Computed values

formula	space group	functional	smallest vertical gap relative to the band gap E$_{g}$, both from DD-r2SCANH [eV]
Pb$_{2}$La$_{2}$O$_{7}$	Cmc2$_{1}$	DD-r²SCANH with spin-orbit coupling	0.00
K$_{2}$NaGaP$_{2}$	Ibam	DD-r²SCANH with spin-orbit coupling	0.09
In$_{2}$TeO$_{6}$	P321	DD-r²SCANH with spin-orbit coupling	0.00
BaB2O4	P212121	DD-r²SCANH with spin-orbit coupling	0.00
BaSi6ON8	Imm2	DD-r²SCANH with spin-orbit coupling	0.10
KYTe$_{2}$	R$\bar{3}$m	DD-r²SCANH with spin-orbit coupling	1.02
AgBr	P42/mmc	DD-r²SCANH with spin-orbit coupling	0.48
Cs2CaBr4	P4/mmm	DD-r²SCANH with spin-orbit coupling	0.00